Calculated properties

Task: estimate the LAK result for Sc2Ni2In in P4/mbm (r2SCAN structure).
Answer: ⟨vF⟩ 4.41 ×10⁵ m/s

Q: What does transition-state theory on optB88-vdW//r2SCAN+rVV10 give for the reaction Ru(EtCp)(dmpd) → Ru(EtCp)* + dmpd* (Ru(EtCp)(dmpd) = (2,4-dimethylpentadienyl)(ethylcyclopentadienyl)ruthenium) at a full inhibitor layer of aniline (bound by aniline → C6H6N* + ½ H2; 4.5 per nm²), less one molecule per cell, on bare TiN(100) (1.78 nm² cell, gas at 10 Pa) (remark: not checked against measurements; a structure isn't fully relaxed; from a constrained structure, not a true saddle; its electronic state is in doubt; the final products' energy is unknown; the inhibitors move aside, over an unknown barrier; with estimated vibrations)?
A: The log10 of the net turnover frequency in s⁻¹ at 150 °C, neglecting competing reactions is -40.8, the log10 of the net turnover frequency in s⁻¹ at 250 °C, neglecting competing reactions is -33.3 and the log10 of the net turnover frequency in s⁻¹ at 350 °C, neglecting competing reactions is -28.2.

Q: What does ωB97X-D3(BJ) give for gaseous Te(NH2)(NEtMe) (name: amido(ethylmethylamido)tellurium)?
A: The distance between the central Te atom and a coordinating N atom is 2.005 Å and the angle N-Te-N is 104 degrees.

Q: What does r2SCAN on r2SCAN+rVV10 geometries give for a surface N atom (bonded to 2 H and Si, and to Hf of the adsorbate; level with the adsorbate-free surface's top heavy atom; one of 2 alike) beside intact adsorbed HfCl4 on (2×1)-reconstructed Si(100) surface with one Si–NH2 and one Si–H per dimer, all Si–NH2 on the same side of the row (coverage 0.85 × 10¹⁴ cm⁻²)?
A: The ground-state q_Bader(N) is -1.62 e and the N Bader charge (core-hole state, incl. hole charge) is -1.48 e.

Q: What does DFT (r2SCAN) give for an O atom (bonded to 1 In and 3 Zn; 2.84 Å from the defect) at interstitial H (charge -1; as a hydroxyl; nearest metals Zn at 2.5 Å, Ga at 2.7 Å, Zn at 2.7 Å, In at 2.8 Å and Zn at 2.8 Å) in InGaZnO4 with an amorphous structure (remark: not checked against measurements; a learned potential made the glass; metals trap two of the electrons, and in HSE06 such forms are almost never as stable as charge +1; includes a lasting rearrangement of the glass; without the cell's charged background, about 0.2 eV higher per unit of positive charge; with the core hole its sign may differ)?
A: The ΔEB(O 1s, initial state) with respect to the pristine-film O average is 0.28 eV and the initial-state O 1s core-level binding energy shift relative to the same atom in the defect-free structure is 0.14 eV.

Task: estimate the DFT (r2SCAN) result for chromium on the gallium sublattice at a threading edge dislocation with b = 1/3⟨11-20⟩ in GaN (gallium nitride) in P63mc (Burgers vector 1/3⟨11-20⟩, line along [0001], glide plane (1-100), core structure: 5/7 ring, one defect per 10.4 Å of line) (remark: not checked against measurements).
Answer: bulk defect level (+1/0) above Ev 1.82 eV

Q: What does rev-vdW-DF2//r2SCAN+rVV10 give for tricarbonyl(1,3-cyclohexadiene)ruthenium adsorbed on bare monoclinic WO3(001) (not dissociated, surface concentration 0.92E14 cm-2) (remark: not checked against measurements)?
A: The E_ads (negative for stable adsorption) is -0.71 eV.

Q: What does CCSD(T)//ωB97X-D3(BJ) give for the gas-phase dissociative electron attachment e⁻ + S(OMe)2 → S(OMe)⁻ + OCH3 (remark: not checked against measurements)?
A: The thermochemical threshold Eth(0 K) is 1.07 eV.

Q: What does a collision-limit estimate on ωB97M(2)//PBE0-D3(BJ) with Lindemann falloff give for the gas-phase reaction SiI2 → SiI + I (remark: not checked against measurements)?
A: The common logarithm of an upper bound to k in s⁻¹ at 300 °C, N2 bath gas at 100 Pa is -15.0.

Task: estimate the harmonic transition-state theory on optB88-vdW//rev-vdW-DF2 result for the reaction of adsorbed Zn(C2H5) with adsorbed RhCl(CO)2 to form adsorbed Zn(C2H5)Cl and Rh(CO)2 on Rh(111) (remark: the same calculation in rev-vdW-DF2 missed its lab check on barriers; no saddle was found on the path; a reactant or product has no intact minimum).
Answer: log10 of the forward rate constant in s⁻¹ at 200 °C, per site at unit coverages 11.4, log10 of the forward rate constant in s⁻¹ at 300 °C, per site at unit coverages 11.7 and log10 of the forward rate constant in s⁻¹ at 400 °C, per site at unit coverages 12.0

Task: estimate the DD-RSH-CAM result for Pt_Si in sinoite (disilicon dinitride oxide).
Answer: FWHM at 300 K of the luminescence from electron capture by a centre of charge 0 0.74 eV

Q: What does rev-vdW-DF2 give for pseudomorphic Pt on W(100) (remark: the same calculation in r2SCAN+rVV10 missed its lab check on wetting)?
A: The ΔE per atom for adding monolayer 1 from unstrained bulk metal (< 0 for wetting) is -1.31 eV, the layer 2 addition energy per atom, relative to the equilibrium bulk metal is -0.11 eV, the layer 3 addition energy per atom, relative to the equilibrium bulk metal is 0.35 eV, the first-monolayer wetting energy per unit area relative to the bulk metal (negative = wetting) is -2.08 J m⁻² and the subsurface burial energy of the first monolayer, per atom (negative if burial is favored) is 1.93 eV.

Task: estimate the optB88-vdW//rev-vdW-DF2 result for *CH3C → *CH2C + *H over Cu(111) (remark: not checked against measurements).
Answer: reaction energy with each species adsorbed separately 0.31 eV

Q: What does PBEsol ΔSCF on r2SCAN+rVV10 geometries give for an N atom (in C11H22HfN3; bonded to 2 C and Hf; one of 2 alike) of reacted HfCp(NMe2)3 (split into C11H22HfN3 (on Al and Ru) and H (on Ru)) on bare RuAl(110) (coverage 1.00 per nm²) (remark: its lab check passed, but had no case like this; other products may be lower; the hole is probably overscreened in this small cell)?
A: The N 1s binding energy (referenced to the Fermi level, calibrated to one measured line) is 398.00 eV.

Task: estimate the r2SCAN+rVV10//rev-vdW-DF2 result for NHNH* → NHN* + H* on Hf/N-terminated HfN(100) (remark: not checked against measurements; the program warned about an electronic state).
Answer: reaction energy with each species adsorbed separately 0.17 eV

Task: estimate the r2SCAN + T-matrix and Boltzmann transport result for Cu_In in cubic indium oxide (S6 site of the In sublattice, net charge +2, 1x10^20 defects per cm^3, RTA solution at 300 K, ignoring scattering by free electrons and holes) (remark: this method missed its lab check on dopants that give free carriers; the defect's scattering is probably a little low; sensitive to a small gap between the defect's levels).
Answer: cut-off frequency below which phonon modes account for 50% of the lattice heat conduction 1.5 THz and phonon mean free path Λ corresponding to a normalized cumulative thermal conductivity of 50% 130 nm

Q: What does DFT (LDA) give for B3-type Al0.67Sc0.33N with Gd at 4.17% cation-site occupancy (zero pressure, one Al30Sc16Gd2N48 SQS) (remark: not checked against measurements)?
A: The a-axis lattice parameter is 4.532 Å.

Task: estimate the r2SCAN+rVV10 result for a single chlorine atom on a pristine suspended single-layer 1H-WS2 membrane (activated complex for permeation).
Answer: distance to the membrane center plane 0.00 Å, AIM atomic charge q(Cl) -0.57 e, magnetic moment in the PAW sphere of Cl 0.02 μB, d_min(guest Cl–sheet W) 2.19 Å, greatest distance by which a membrane atom is displaced 0.36 Å and energy cost of deforming the sheet 4.92 eV

Task: estimate the RPBE result for CaCu5-type Cu5Sr in P6/mmm (remark: not checked against measurements).
Answer: Sharvin conductance per unit area through the (0001) plane 0.822 ×10¹⁵ S/m², Sharvin conductance per unit area through the (10-10) plane 0.530 ×10¹⁵ S/m², Sharvin conductance per unit area through the (11-20) plane 0.551 ×10¹⁵ S/m², Sharvin conductance per unit area through the (10-11) plane 0.750 ×10¹⁵ S/m² and ballistic conductance per area, mean over all planes 0.660 ×10¹⁵ S/m²

Task: estimate the rev-vdW-DF2//r2SCAN+rVV10 result for tricarbonyl(trimethylenemethane)ruthenium adsorbed on a full inhibitor layer of acetylacetone (enol) (bound by Hacac → C5H7O2* + ½ H2; 2.7 per nm²) on W (110), bare (in-plane cell area 1.48 nm²) (remark: not checked against measurements).
Answer: energy change on adsorption of the intact molecule (negative if bound) -0.40 eV

Q: What does r2SCAN+rVV10 give for a ferroelectric Pca2_1 Hf0.5Zr0.5O2(111) film sandwiched between Ru(0001) electrodes under short-circuit conditions (6 cation planes thick, ordered alloy, hcp Ru strained to fit the film, abrupt single-domain model, polarization counted from cubic fluorite, with 1/2 O removed and 1/2 F added for each outermost cation at its top interface, polarized toward the top interface) (remark: the same calculation in HSE06 missed its lab check)?
A: The n-type Schottky barrier with polarisation pointing away from the interface is 1.78 eV, the Φn (P pointing toward the interface) is 1.89 eV, the p-type SBH (polarization away from the interface) is 2.78 eV and the depth of the valence-band maximum below the electrode Fermi level (P toward the interface) is 2.67 eV.

Q: What does PBE0-D3(BJ) give for the gas-phase reaction W(NtBu)2(NH2)2 → W(NtBu)2(NH2) + NH2 (remark: not checked against measurements)?
A: The ΔH_diss(298 K) of the bond is 392.7 kJ/mol and the ΔS_rxn at 298 K and 1 bar is 169 J/(mol K).

Q: What does r2SCAN+rVV10 give for single Cd atom on suspended graphene with one C vacancy and N substituted at all 3 rim sites (at the energy maximum along the penetration reaction coordinate)?
A: The atom-to-midplane distance of the sheet is 0.05 Å, the Bader partial charge of cadmium is 1.17 e, the site-projected moment of Cd (Hirshfeld scheme) is 0.00 μ_B, the N↑ − N↓ is 0 μ_B, the closest Cd–N distance is 1.91 Å and the ΔE_def(sheet) is 3.67 eV.

Task: estimate the DFT (r2SCAN) result for an In atom (bonded to 6 O; 3.98 Å from the defect) at interstitial H (charge +1; as a hydroxyl; nearest metals Ga at 2.5 Å, Ga at 2.7 Å, In at 2.7 Å, In at 2.7 Å and Ga at 2.8 Å) in amorphous In-Ga oxide (In:Ga = 1:1) (remark: not checked against measurements; a learned potential made the glass; without the cell's charged background, about 0.2 eV higher per unit of positive charge; with the core hole its sign may differ).
Answer: ΔEB(In 1s, initial state) with respect to the pristine-film In average 0.13 eV and initial-state In 1s core-level binding energy shift relative to the same atom in the defect-free structure -0.19 eV

Q: What does ωB97M-V/SMD//B3LYP-D4 give for the aqueous reaction HBr + Ge(OH)3(OSiH3) → SiH3(OH) + GeBr(OH)3 (undissociated molecules at 1 mol/L in pure water, no explicit solvent) (remark: checked against only a few measurements)?
A: The change in Gibbs energy on reaction at 25 °C is -29.7 kJ/mol and the electronic energy of reaction is -34.6 kJ/mol.

Q: What does DFT (PBEsol) give for the F_O–V_O complex in alpha-quartz germanium dioxide (in the lowest-energy configuration along its migration path) (remark: a rival form or path lies close; not checked against measurements)?
A: The lowest principal value of the defect elastic dipole, q = +1, Fermi energy at the valence-band maximum (expansion positive) is -3.3 eV, the elastic dipole tensor, middle principal component, q = +1, EF at VBM, positive if the defect expands the lattice is -3.2 eV and the maximum principal elastic dipole, charge +1, EF − E_VBM = 0 (positive for expansion) is 1.5 eV.

Q: What does scalar-relativistic r2SCAN give for a pair of neutral Be and Br atoms in vacuum (lowest electronic state found, head-on collision, vs. center-of-mass energy) (remark: not checked against measurements)?
A: The apsis of the collision at 1000 eV is 0.3261 Å and the apsis of the collision at 3000 eV is 0.1929 Å.

Q: What does ωB97M-V//ωB97X-D3(BJ) give for the reaction RuH(CO)⁺(g) → Ru(CO)(g) + H⁺(g) (remark: not checked against measurements)?
A: The E_diss at 0 K is 8.37 eV.

Q: What does DFT (r2SCAN) give for Hf_i in monoclinic hafnium oxide (M_tot = 0 μ_B at q = +4, M_tot = 1 μ_B at q = +3) (remark: from an extrapolated curve; such barriers missed their lab check, and real ones can be far lower)?
A: The classical electron capture barrier at charge +4 from the configuration coordinate diagram is 0.62 eV.

Task: estimate the rev-vdW-DF2//r2SCAN+rVV10 result for the reaction aniline → NHPh* + H* (dissociative adsorption) on bare Mo(110) facet (in-plane supercell area 1.12 nm²) (remark: r2SCAN+rVV10 missed its lab check on barriers).
Answer: Ea from the adsorbed state 0.90 eV, apparent barrier referenced to separated reactants -2.26 eV and ΔE‡_rev 0.89 eV

Task: estimate the HSE06 on r2SCAN geometries result for an O atom (bonded to 1 In, 1 Ga and 1 Zn; 3.88 Å from the defect) at interstitial H (charge -1; as a hydroxyl; nearest metals In at 2.4 Å, In at 2.5 Å, Ga at 2.6 Å, Zn at 2.7 Å and Zn at 2.8 Å) in amorphous In-Ga-Zn-O (In:Ga:Zn = 3:1:2) (remark: such values missed their lab check; a learned potential made the glass; metals trap two of the electrons, and in HSE06 such forms are almost never as stable as charge +1).
Answer: ¹⁷O quadrupolar coupling constant C_Q 4.86 MHz

Q: What does DFT (r2SCAN) give for cleavage along the (110) plane of TiSi2 (titanium disilicide) in Fddd (C54 phase, b < a < c, cleaved at the 0.72 Å interlayer spacing, both surfaces Si-terminated) (remark: not checked against measurements; r2SCAN probably overstates the clean faces' magnetism)?
A: The ideal work of separation to form two surfaces relaxed with (1×1) periodicity is 3.78 J m⁻², the unrelaxed cleavage energy (total for both faces) is 4.93 J m⁻², the σ_max of the rigid traction–separation curve is 30.9 GPa, the separation δ at maximum traction is 0.68 Å and the unrelaxed cleavage energy per broken bond is 0.57 eV.